First-principles data

## alpha-Mg3Sb2
r2SCAN+rVV10 results
density: 4.05 g/cm3
energy relative to competing phases: 7 meV/atom
cohesive energy Ec: 2.69 eV per atom
lab value: density 4.088 g/cm³ (298 K)